compound, space group, system, functional, remark, result
tetragonal NaPrO2, I4_1/amd, "(001) facet, 5.4 Å thin film", r2SCAN+SOC, -, ionization potential 2.2 eV
MnIrSn, F-43m, -, PET-OMat-S (machine-learned potential), -, bulk modulus 115 GPa
hexagonal Ta4AuC2As, P-6m2, -, PET-OMat-S (machine-learned potential), -, elastic constant C44 108.8 GPa; Poisson's ratio (Hill average) 0.295; longitudinal speed of sound in a polycrystal 4.831 km/s; transverse speed of sound in a polycrystal 2.604 km/s; elastic Debye temperature 353.4 K
orthorhombic NbCo, Pnma, "(001) facet, 10.0 Å thin film", DFT-PBEsol, -, density of states within about 0.2 eV of the Fermi level 0.861 states/eV per atom
HfNbO4, P-421m, "neutral O vacancy (next to 2 Hf and 1 Nb), 24-atom cell, from the pure elements", WC, doubtful: it includes the strain energy of another functional's geometry, formation energy 6.5 eV
tetragonal TiNb4, I4/m, -, SevenNet-0 (machine-learned potential), -, volume 18 Å³ per atom
tetragonal FeCu8, I4/mmm, -, r2SCAN+rVV10, not the ground state, density of states within about 0.2 eV of the Fermi level 0.523 states/eV per atom; spin polarisation near the Fermi level -44.86 %; largest spin moment on one atom 3.106 μB
orthorhombic NiB, Cmcm, "O on the B site (O_B), 12.5% O substitution", PBEsol+DMFT, -, largest lasting moment of a d shell in the paramagnet 0.050 μB; largest instantaneous moment of a d shell 1.066 μB
tetragonal Pd3Se4, I4_1/amd, "Cl on the Se site (Cl_Se), 1/16 substitution", HSE12s, -, density of states within about 0.4 eV of the Fermi level 0.361 states/eV per atom
Co5Cu, P-6m2, -, MACE-MPA-0 (machine-learned potential), -, volume 11 Å³ per atom
monoclinic Ga6N3P2As, Pm, "neutral Li interstitial (Li_i), 24 atoms per supercell, pure elements as reference", DFT-PBEsol, -, formation energy 0.3 eV
triclinic CdGeAsP, P1, -, DFT-HSE06, -, calculated band gap 0.0 eV
Pd8Zn2As, Immm, "(001) surface, 6.6 Å film", DFT-HSE06, -, work function 4.9 eV
Nb2C, -, "(010) film, about 8 Å thick", rev-vdW-DF2, -, density of states within about 0.2 eV of the Fermi level 0.708 states/eV per atom
orthorhombic Cs2K2Ta3BiO12, Fmmm, -, DFT-HSE06, -, calculated band gap 1.4 eV
tetragonal Nb5W3, P4/mmm, "(110) facet, 6.8 Å thin film", DFT-PBEsol, -, work function 4.7 eV
monoclinic PtNi2Ag3O6, C2/m, "(010) facet, 13.5 Å thin film", DFT-PBEsol, -, net magnetic moment 0.2 μB per atom
MgAg2Cu, -, "(100) film, thickness ≈ 10 Å, indexed as {110} in the underlying tetragonal cell, Pd substituted for the outermost Ag", DFT-HSE06, doubtful, density of states within about 0.2 eV of the Fermi level 0.220 states/eV per atom
tetragonal BaWO4, -, "Ru on the W site (Ru_W), 1/8 substitution", DFT-HSE06, -, lattice constant a 5.646 Å; lattice constant c 12.76 Å; mean distance from the doped site to its 4 nearest neighbours 1.758 Å; change in volume per atom -0.114 %
wolframite-type MgMoO4, -, -, DFT-PBEsol, -, bulk modulus 137 GPa
cubic TiRhP, F-43m, -, PET-OMAD-S (machine-learned potential), -, bulk modulus 190 GPa
trigonal KCaSbI6, P312, "(11-20) facet, 3.9 Å thin film", DFT-PBEsol, -, ionization potential 6.1 eV
orthorhombic La2GaTe, Cmcm, "Cd on the Ga site (Cd_Ga), 1/8 substitution", MS-PBEl, -, density of states within about 0.4 eV of the Fermi level 0.787 states/eV per atom
Zr4TiNbN6, P3m1, "neutral N vacancy (site 6 of 6), 48-atom cell, from the pure elements", r2SCAN+SOC, doubtful: it includes the strain energy of another functional's geometry, formation energy 3.4 eV
tetragonal FeAlGe, P4/nmm, "(001) facet, 10.9 Å thin film", HISS, -, density of states within about 0.2 eV of the Fermi level 0.371 states/eV per atom
monoclinic NaAuSe2, P2_1/c, "(010) facet, 12.5 Å thin film", rMS-RPBEl, doubtful: it includes the strain energy of another functional's geometry, surface energy 0.6 J/m²
trigonal Mn2Ga2Si, P-3m1, "(10-10) facet, 10.4 Å thin film", vdW-DF-cx, doubtful: it includes the strain energy of another functional's geometry, surface energy 2.1 J/m²
trigonal Ba3LaSn2O9, P-3m1, "Ga on the Sn site (Ga_Sn), 1/4 substitution", MACE-MPA-0 (machine-learned potential), -, substitution energy 1.5 eV
orthorhombic Mg2ZnSn5O8, Pmm2, -, r2SCAN+rVV10, -, mean distance from Zn to its 4 nearest neighbours 1.980 Å
BeCd4Se4S, I-4, -, DFT-PBEsol, -, elastic constant C33 76.85 GPa; elastic constant C44 28.92 GPa; highest zone-centre vibration of the computed cell 460.9 cm⁻¹; energy of mixing from BeCd4Se5 and BeCd4S5 in the I-4 structure 4.527 meV/atom; Poisson's ratio (Hill average) 0.342; longitudinal speed of sound in a polycrystal 3.989 km/s
tetragonal Mo7Ag, P4/mmm, "neutral Mo vacancy defect (v_Mo) (site 1 of 3), 32-site supercell", DFT-HSE06, -, density of states within about 0.4 eV of the Fermi level 0.635 states/eV per atom
BaCaPb, P4/nmm, "(101) surface, 17.8 Å film", DFT-HSE06, -, ionization potential 3.8 eV